DFT results

4H-silicon carbide, vacancy on C's site, polytype 4H, cubic (k) C lattice site, charge state q = +2 / r2SCAN + T-matrix (remark: not checked against measurements; the defect's scattering is probably a little low; a weak resonance can come from the cell's size; a lower structure may have been missed; this charge state may not be the stable one) / resonant phonon-scattering frequency 5.1 THz